First-principles data

Formula  Symmetry  System  Functional  Result
Ba2MnO3  P-3m1  at 16 GPa  LDA+U  magnetic moment per atom 0.8 μB per atom
La₃Al₂In₄  C2/m, No. 12  -  HSE06  heat of formation -0.6 eV/atom